- InAgSiS<sub>4</sub> in I-4, at a temperature of 600 K: r²SCAN percentage ratio of third-order to harmonic forces under classical thermal sampling 26, four-phonon scattering as a percentage of all scattering of heat-carrying phonons 36, 100 × κ<sub>C</sub>/(κ<sub>P</sub> + κ<sub>C</sub>) 17
- tantalum heminitride in P-31m, Ta 4f7/2 level: HSE06 Fermi-level-referenced binding energy (BE) 23.02 eV
- rock-salt magnesium selenide in Fm-3m, electron carriers: r2SCAN + SOC thermopower S with 1e+18 carriers/cm³ at 900 K -583 μV K⁻¹, thermopower S with 1e+19 carriers/cm³ at 900 K -386 μV K⁻¹, thermopower S with 1e+20 carriers/cm³ at 900 K -197 μV K⁻¹, thermopower S with 1e+21 carriers/cm³ at 900 K -64 μV K⁻¹
- Ir<sub>2</sub>MgSr<sub>3</sub>O<sub>9</sub> in P-3m1: r²SCAN volume per atom 12.3 Å³ per atom
- wurtzite beryllium telluride in P6<sub>3</sub>mc, at a temperature of 300 K: r²SCAN lattice thermal conductivity along the a axis within a single 100 nm grain 23 W/mK, κ<sub>L</sub> ∥ b (within one 100 nm grain) 23 W/mK, intragranular κ<sub>lat</sub> along the c axis (grain size 100 nm) 22 W/mK
- calcium monophosphide in P-62m, at a temperature of 600 K: r²SCAN lattice thermal conductivity along the a axis within a single 100 nm grain 3.3 W/mK, κ<sub>L</sub> ∥ b (within one 100 nm grain) 3.3 W/mK, intragranular κ<sub>lat</sub> along the c axis (grain size 100 nm) 3.5 W/mK
- marcasite-type ruthenium dinitride: r²SCAN SC gap 0.84 meV, spread in the pairing gap Δ 71 %, London magnetic penetration depth 62 nm, coherence length ξ 64 nm, Sommerfeld constant γ including the electron-phonon factor (1 + λ) 3.8 mJ/(K² mol of formula units), sum of the spin-up and spin-down DOS at the Fermi energy 0.33 per eV per atom
- thortveitite-type Mg2As2O7 in C2/m, holes: r2SCAN + SOC maximum S²σ/τ at 300 K 14 ×10¹⁰ W/(m K² s), maximum S²σ/τ at 600 K 25 ×10¹⁰ W/(m K² s), maximum S²σ/τ at 900 K 28 ×10¹⁰ W/(m K² s)
- Cd4TeSe3 in R3m: r2SCAN + SOC (remark: The undoped crystal's own electrons and holes change the coefficient by 10 μV/K or more up to 10¹⁹ per cm³ at 600 K and up to 10¹⁹ at 900 K, and the second set's often at heavier doping and lower temperature too. Those values, of which some even have their sign reversed, hang on the gap, and on giving electrons and holes the same relaxation time. r2SCAN usually makes a gap too narrow. HSE06 gives these bands a gap of 0.63 eV) a-axis Seebeck coefficient α<sub>a</sub> (undoped, T = 300 K) -163 μV K⁻¹, a-axis Seebeck coefficient α<sub>a</sub> (undoped, T = 600 K) -100 μV K⁻¹, a-axis Seebeck coefficient α<sub>a</sub> (undoped, T = 900 K) -85 μV K⁻¹, undoped c-axis Seebeck coefficient at 300 K -529 μV K⁻¹, undoped c-axis Seebeck coefficient at 600 K -325 μV K⁻¹, undoped c-axis Seebeck coefficient at 900 K -265 μV K⁻¹
- HgAg<sub>2</sub>GeTe<sub>4</sub> in I-4, electron carriers: HSE06 + SOC thermopower S with 1e+18 carriers/cm³ at 900 K -171 μV K⁻¹, thermopower S with 1e+19 carriers/cm³ at 900 K -193 μV K⁻¹, thermopower S with 1e+20 carriers/cm³ at 900 K -142 μV K⁻¹
- calcite-type chromium orthoborate, at a temperature of 300 K: r2SCAN+U lattice thermal conductivity (k<sub>L</sub>) 49 W/mK, isotope-pure lattice thermal conductivity (LTC) 51 W/mK, phonon thermal conductivity for a grain size of 100 nm 26 W/mK, lattice heat diffusivity 18 mm²/s, C<sub>V</sub> 2.81 MJ/(m³ K), heat-capacity-weighted anharmonic phonon linewidth as a percentage of frequency 0.53
- Si<sub>2</sub>Se in Cmcm, electron carriers: HSE06 + SOC largest ratio of power factor to scattering time at 600 K with a thermopower of at least 100 μV/K in magnitude 15 ×10¹⁰ W/(m K² s), largest ratio of power factor to scattering time at 900 K with a thermopower of at least 100 μV/K in magnitude 24 ×10¹⁰ W/(m K² s)